Simulation summary

[r2SCAN+rVV10] BaCu2Al3 in P6/mmm: modulus of elasticity in shear = 49 GPa, elastic modulus = 120 GPa
[RPBE] Cu₈ZrMg₃(0001) slab in P3m1: RPBE molecular adsorption energy of H₂O = -0.41 eV